DFT results

r2SCAN+rVV10 on rescaled r2SCAN geometries predicts that B trapped at a vacancy of V in VSi2 (P6222) (B next to 4 Si and 3 V) (remark: not checked against measurements) has an Eb of interstitial B to the vacancy (no ZPE, Eb > 0 for attraction) of 0.44 eV and a trapping energy of interstitial boron at the vacancy (positive if trapping is favourable, including r2SCAN zero-point energy) of 0.44 eV.